SevenNet-l3i5 (machine-learned potential) gives Mg3PdCo8 in P-4m2 an arithmetic mean of the Voigt and Reuss shear moduli of 52.21 GPa, a polycrystalline Young's modulus (Hill) of 138.8 GPa, a C11 of 214.2 GPa, a C12 of 82.27 GPa, a C13 of 110.3 GPa and a C33 of 184.1 GPa.